First-principles data

Task: estimate the RPBE result for N at a vacancy of Ni near Ni on Al's site in Al3Ni2 (P-3m1, #164) (replacing one 1a Al atom) (remark: not checked against measurements).
Answer: formation energy relative to that of off-center N on Al's site, at the 1a Al site -0.81 eV